Calculated properties

* reduced-density amorphous InGaZnO4 (ρ = 5.53 g cm⁻³), Zn atom (bonded to 4 O; 3.45 Å from the defect) at interstitial H (charge -1; as H on metal; nearest metals In at 1.9 Å, In at 2.0 Å, Zn at 2.2 Å, Ga at 3.2 Å and Zn at 3.3 Å): HSE06 on r2SCAN geometries (remark: such values missed their lab check; a learned potential made the glass; usually not the lowest form at this charge; the sign means little, as η is near 1) ⁶⁷Zn quadrupolar coupling constant C_Q 20.6 MHz
* Al3 Ni2 (P-3m1), O_i migration: r2SCAN+rVV10 on rescaled r2SCAN geometries (remark: not checked against measurements; a lower path may have been missed; reaching this path from the most stable site may cost more) 3D migration energy barrier E_m without zero-point correction 3.41 eV, energy barrier to diffusion in 3D with zero-point vibrational energy from r2SCAN 3.42 eV
* neutral Br atom interacting with a neutral W atom in vacuum, pair energy minus the sum of the isolated-atom energies, lowest state found: scalar-relativistic Hartree-Fock (remark: not checked against measurements; lacks spin-orbit coupling, which matters here) two-body interaction energy at 1.8 Å separation 5.519 eV, two-body interaction energy at 2 Å separation 0.447 eV, two-body interaction energy at 2.2 Å separation -1.697 eV
* CH3NH/Mo(111) adsorption system: rev-vdW-DF2 (remark: this method missed its lab check) formation energy referenced to gas-phase CH4, NH3 and H2 -0.33 eV
* Si, C_Si–N_Si center, charge -1, C3v symmetry, atom: the defect's N, with 3 Si as neighbours: DFT (r2SCAN) on-site IFC along the stiffest principal axis (rest of the lattice fixed) 19.9 eV/Å², on-site IFC (intermediate axis, other atoms fixed) 19.6 eV/Å², smallest eigenvalue of the on-site force-constant matrix with all other atoms held fixed 5.82 eV/Å²
* beta-Si3N4, Fe_i center, total magnetization (μB): 3 for q = -1, 2 for q = -2, metastable minimum for q = -1: DFT (r2SCAN) (remark: this method missed its lab check) (-1/-2) level relative to the valence band maximum 3.63 eV, (-1/-2) level's depth below the conduction band minimum 1.35 eV
* Mg1 O1, Ge_Mg center, charge 0, atom: O with 5 Mg at 2.02 to 2.13 Å and 1 Ge at 2.23 Å, 2.2 Å from the defect: DFT (r2SCAN) O Bader charge q (ground state) -1.60 e, shift in the QTAIM atomic charge of O from its value in the defect-free crystal 0.07 e
* gas-phase reaction BMe2(OH) → BMe2 + OH: r2SCAN-D4//PBE0-D3(BJ) (remark: not checked against measurements) bond dissociation enthalpy at 298 K 596.5 kJ/mol
* baddeleyite-type HfO2, substitutional vanadium on the Hf site, +1 charge state, 1 × 10²⁰ defects per cm³, excluding phonon scattering by free carriers: HSE06 (partly with r2SCAN force constants) + T-matrix and Boltzmann transport (remark: the same calculation in r2SCAN missed its lab check on dopants that give free carriers; the defect's scattering is probably a little low; the host's anharmonic force constants fit less well than usual) average phonon-defect scattering rate at 1.5 THz 14 ns⁻¹, average phonon-defect scattering rate at 2 THz 58 ns⁻¹, average phonon-defect scattering rate at 3 THz 80 ns⁻¹, average phonon-defect scattering rate at 4 THz 75 ns⁻¹, average phonon-defect scattering rate at 6 THz 95 ns⁻¹, average phonon-defect scattering rate at 8 THz 140 ns⁻¹
* α-Al2O3 (R-3c), Zr on Al's site, charge 0, spin 1/2, about C1 symmetry, nucleus: Zr with 6 O at 1.99 to 2.19 Å, part of the defect and with the most spin: DD-PBE0 on HSE06 geometries (remark: not checked against measurements) ⁹¹Zr quadrupole coupling constant C_Q -51.5 MHz
* gaseous InCl2(dmae)⁻, doublet, anion of: dichloro(2-dimethylaminoethoxo)indium: ωB97X-D3(BJ) zero point energy (ZPE) 3.997 eV
* CH3C(O)2CC(CH2)O(ads) → CH3C(O)O(ads) + CH2C(C)O(ads) on Rh(211): harmonic transition-state theory on optB88-vdW//rev-vdW-DF2 (remark: the same calculation in rev-vdW-DF2 missed its lab check on barriers) log10 k_fwd (s⁻¹) at 200 °C 7.7, log10 k_fwd (s⁻¹) at 300 °C 8.7, log10 k_fwd (s⁻¹) at 400 °C 9.5, lg(k_rev/s⁻¹) at 300 °C, site-normalised, unit coverages -5.5
* the reaction Ir(MeCp)(chd)* → Ir(cyclo[C(CH2)CHCHCHCH])(chd)* + H* on Ir(111) precovered with 5.6 NH per nm², 1.61 nm² cell, chd: 1,3-cyclohexadiene: rev-vdW-DF2 (remark: this method missed its lab check on clean surfaces' barriers; the layer has a lower arrangement that the search missed; the barrier may be too high, as the path starts above the reactants' lowest state; the search may have missed a lower arrangement of the layer) energy barrier for the surface reaction from the adsorbed initial state 1.24 eV, transition-state energy referenced to the vapour-phase reactant 0.25 eV
* gas-phase dissociation BHEt → BEt + H: r2SCAN-D4//ωB97X-D3(BJ) (remark: not checked against measurements) bond dissociation energy at 0 K 3.53 eV
* cubic In2O3 (Ia-3) doped with 1.9×10²¹ cm⁻³ Ti (6.25% of the In sites), neutral dopants periodically arranged on sites of symmetry 2 with 6-fold oxygen coordination, undoped lattice constants from r2SCAN, SOC omitted: HSE06 on r2SCAN geometries (remark: not checked against measurements; another form is close in energy, and other methods may prefer it) mean energy of the Ti d level in the conduction band relative to the VBM 5.01 eV, bottom of the Ti d level in the conduction band, measured from the valence band maximum 4.84 eV, Ti d-level top in the CB (relative to VBM) 5.31 eV, occupied fraction of the conduction-band titanium d level 0.0 %, Ti-projected weight of the Ti d resonance in the conduction band 76 %
* Ti2CdC (P63/mmc), r2SCAN structure: LAK + Boltzmann transport with a constant mean free path (remark: not checked against measurements) three-axis average of the transverse orbital MR at a field-mean free path product of 100 T nm 1.1 %, three-axis average of the transverse orbital MR at a field-mean free path product of 1000 T nm 45 %, three-axis-averaged longitudinal orbital magnetoresistance at Bλ = 100 T·nm 0.49 %, three-axis-averaged longitudinal orbital magnetoresistance at Bλ = 1000 T·nm 9.1 %
* gaseous Y(allyl)3: PBE0-D3(BJ) dipole moment 0.48 D, energy of the highest occupied molecular orbital -5.71 eV, theoretical HOMO–LUMO gap 4.53 eV, zero-point energy (ZPE) 541.1 kJ/mol, standard absolute molar entropy, 298 K 472 J/(mol K), calculated harmonic wavenumber of the strongest IR absorption band 822 cm-1
* tetragonal α-cristobalite SiO2(101) slab covered by 2.4 OSi(CH3)3 and 2.4 OH per nm², etch step (*O)Si(CH3)3 + HF(g) + HF(g) → (*O)SiF(CH3)2 + CH4(g) + HF(g) (HF replacing CH3, with a second HF as the proton's relay), 1.63 nm² surface cell: r2SCAN+rVV10 length of the newly formed Si-F bond in the product 1.62 Å
* In-Ga-Zn oxide (amorphous, 3:1:2 metal atomic ratio), O atom (bonded to 1 In and 2 Zn; to 2 In and 2 Zn without the defect; 1.99 Å from the defect) at interstitial H (charge -1; as a hydroxyl; nearest metals Zn at 2.3 Å, Zn at 2.5 Å, In at 2.8 Å, In at 2.8 Å and Zn at 2.9 Å): LAK on r2SCAN geometries (remark: such values missed their lab check; a learned potential made the glass; it may ionize in a larger cell; metals trap two of the electrons, and in HSE06 such forms are almost never as stable as charge +1) ¹⁷O quadrupole coupling constant (C_Q) 2.53 MHz
* N(CH3)2 detachment step on Al–Ir-terminated IrAl(110) (Al(N(CH3)2)2(acac)* → Al(N(CH3)2)(acac)* + N(CH3)2*), acac: acetylacetonate: harmonic transition-state theory on RPBE//rev-vdW-DF2 (remark: the reactant is unbound in this method, so this means little) log10 k_fwd (s⁻¹) at 200 °C 6.6, log10 k_fwd (s⁻¹) at 300 °C 7.8, log10 k_fwd (s⁻¹) at 400 °C 8.7
* Al(C2H5)2Cl adsorbed on the Al-terminated Al3Ti(110) surface: rev-vdW-DF2 (remark: some starts fell apart, so it may be short-lived) shortest Al-Al bond length at the adsorbate/surface interface 2.98 Å, minimum adsorbate–surface Al–Ti distance 3.07 Å, minimum adsorbate–surface Cl–Al distance 2.32 Å, max. Al-C bond length (adsorbate) 2.03 Å, C–C bond length in the adsorbate 1.54 Å, d(Al–Cl) in the adsorbate 2.48 Å
* Ru replacing Ti at the (011) twin boundary in C54-phase TiSi2, 1.13 nm² of boundary area per solute atom, cell axes in order of increasing length a, b, c: DFT (r2SCAN) (remark: not checked against measurements) minimum segregation energy over all sites, relative to a substitutional site in bulk TiSi2 (negative if bound) 0.09 eV
* wurtzite AlN with substitutional Mg (2.08% of cations) and substitutional O (2.08% of anions), fully relaxed Al47MgN47O supercell, one special quasi-random structure: r2SCAN+rVV10 mass density 3.271 g/cm^3, effective polar phonon frequency (⊥ c) 675 cm-1, effective polar phonon frequency parallel to c 616 cm-1
* neutral Cu atom interacting with a neutral Rh atom in vacuum, lowest-energy spin-unrestricted solution found: scalar-relativistic r2SCAN expectation value of the S² operator with the atoms 1.3 Å apart 0.00, expectation value of the S² operator with the atoms 1.4 Å apart 0.00, expectation value of the S² operator with the atoms 1.5 Å apart 0.00, expectation value of the S² operator with the atoms 1.6 Å apart 0.00, expectation value of the S² operator with the atoms 1.8 Å apart 2.02, expectation value of the S² operator with the atoms 2 Å apart 2.02